DFT results

At the r2SCAN+SOC level, a neutral Ge vacancy (next to 2 Ge, 2 Ir and 4 Ni) in IrNiGe2 [Pmc21] (32-atom cell) shows an electronic DOS in a window of about ±0.4 eV centered on the Fermi energy of 0.413 states/eV per atom.

At the vdW-DF3-opt1 level, Heusler ScPd₂In [Fm-3m, No. 225] shows an electronic DOS in a window of about ±0.2 eV centered on the Fermi energy of 0.501 states/eV per atom and a ⟨vF⟩ of 6.346 10⁵ m/s.